Within r²SCAN, trigonal Zr2Pd4ZnAl (space group P-3m1) is found to have an imaginary dielectric function ε_2 (interband only) at 0.5 eV of 67, an imaginary dielectric function ε_2 (interband only) at 0.75 eV of 40, an imaginary dielectric function ε_2 (interband only) at 1 eV of 25, an imaginary dielectric function ε_2 (interband only) at 1.25 eV of 17, an imaginary dielectric function ε_2 (interband only) at 1.5 eV of 13 and an imaginary dielectric function ε_2 (interband only) at 2 eV of 8.9. Within r²SCAN, cubic ScCoGa3 (space group Pm-3m) is found to have an imaginary dielectric function ε_2 (interband only) at 0.5 eV of 56, an imaginary dielectric function ε_2 (interband only) at 0.75 eV of 38, an imaginary dielectric function ε_2 (interband only) at 1 eV of 31, an imaginary dielectric function ε_2 (interband only) at 1.25 eV of 30, an imaginary dielectric function ε_2 (interband only) at 1.5 eV of 28 and an imaginary dielectric function ε_2 (interband only) at 2 eV of 22. Within r²SCAN, tetragonal BaRuIrB2 (space group I-4m2) is found to have an imaginary dielectric function ε_2 (interband only) at 3 eV of 9.1 and an imaginary dielectric function ε_2 (interband only) at 5 eV of 7.6. Within r²SCAN, tetragonal NiIr2Pt (space group I-4m2) is found to have an imaginary dielectric function ε_2 (interband only) at 0.5 eV of 129, an imaginary dielectric function ε_2 (interband only) at 0.75 eV of 96, an imaginary dielectric function ε_2 (interband only) at 1 eV of 80, an imaginary dielectric function ε_2 (interband only) at 1.25 eV of 78, an imaginary dielectric function ε_2 (interband only) at 1.5 eV of 62 and an imaginary dielectric function ε_2 (interband only) at 2 eV of 40. C15 MgCu2 was studied in r²SCAN, where its imaginary dielectric function ε_2 (interband only) at 3 eV equals 6.0 and its imaginary dielectric function ε_2 (interband only) at 5 eV equals 4.5. tetragonal Y3ScPt12 (space group P4/mmm) was studied in r²SCAN, where its imaginary dielectric function ε_2 (interband only) at 0.5 eV equals 18, its imaginary dielectric function ε_2 (interband only) at 0.75 eV equals 17, its imaginary dielectric function ε_2 (interband only) at 1 eV equals 14, its imaginary dielectric function ε_2 (interband only) at 1.25 eV equals 23, its imaginary dielectric function ε_2 (interband only) at 1.5 eV equals 18 and its imaginary dielectric function ε_2 (interband only) at 2 eV equals 24. Within r²SCAN, tetragonal SmRe4Si2 (space group P42/mnm) is found to have an imaginary dielectric function ε_2 (interband only) at 3 eV of 24 and an imaginary dielectric function ε_2 (interband only) at 5 eV of 9.9. Within r²SCAN, Sc6CN2 (space group C2/m) is found to have an imaginary dielectric function ε_2 (interband only) at 3 eV of 5.9 and an imaginary dielectric function ε_2 (interband only) at 5 eV of 7.6. Within r²SCAN, trigonal ThAm2O6 (space group P-3m1) is found to have an imaginary dielectric function ε_2 (interband only) at 3 eV of 1.1 and an imaginary dielectric function ε_2 (interband only) at 5 eV of 3.9. Within r²SCAN, La4Rh7Bi6 (space group Im-3m) is found to have an imaginary dielectric function ε_2 (interband only) at 0.5 eV of 78, an imaginary dielectric function ε_2 (interband only) at 0.75 eV of 51, an imaginary dielectric function ε_2 (interband only) at 1 eV of 26, an imaginary dielectric function ε_2 (interband only) at 1.25 eV of 27, an imaginary dielectric function ε_2 (interband only) at 1.5 eV of 22 and an imaginary dielectric function ε_2 (interband only) at 2 eV of 15. tetragonal La4RhIn3 (space group P4/mmm) was studied in r²SCAN, where its imaginary dielectric function ε_2 (interband only) at 3 eV equals 12 and its imaginary dielectric function ε_2 (interband only) at 5 eV equals 7.4. Within r²SCAN, CaScAl (space group P63/mmc) is found to have an imaginary dielectric function ε_2 (interband only) at 0.5 eV of 26, an imaginary dielectric function ε_2 (interband only) at 0.75 eV of 39, an imaginary dielectric function ε_2 (interband only) at 1 eV of 51, an imaginary dielectric function ε_2 (interband only) at 1.25 eV of 38, an imaginary dielectric function ε_2 (interband only) at 1.5 eV of 25 and an imaginary dielectric function ε_2 (interband only) at 2 eV of 16.